At the scalar-relativistic CCSD(T) level, the isolated neutral Ca–Sn diatomic system (spin-polarized (unrestricted), lowest state found) (remark: unlike r2SCAN's) shows a net number of unpaired spins (0.9 Å apart) of 2, a net number of unpaired spins (1.1 Å apart) of 0.00 and a net number of unpaired spins (2 Å apart) of 0.00. According to transition-state theory on HSE06-D3(BJ)//r²SCAN+rVV10, the reaction [C2H3O2]* + Hf(MeCp)2Me(OMe) → Me* + [C2H3O2]Hf(MeCp)2(OMe) (Hf(MeCp)2Me(OMe) = methoxo(methyl)bis(methylcyclopentadienyl)hafnium) at a full inhibitor layer of acetic acid (bound by AcOH + NH2* → C2H3O2* + NH3; 4.3 per nm²), less one molecule per cell, on amorphous Si₃N₄ film surface with NH₂ and NH site densities of 4.3 and 4.3 nm⁻², respectively (A = 1.16 nm², P = 10 Pa) (remark: not checked against measurements; an unconfirmed saddle; its edge-sharing tetrahedra may be unusually reactive; one patch of a glass that a learned potential made; the slab has a lower form; with estimated vibrations) has a log10 of the net rate per site in s⁻¹, ignoring competing reactions (150 °C) of -20.9, a log10 of the net rate per site in s⁻¹, ignoring competing reactions (250 °C) of -17.9 and a log10 of the net rate per site in s⁻¹, ignoring competing reactions (350 °C) of -15.9.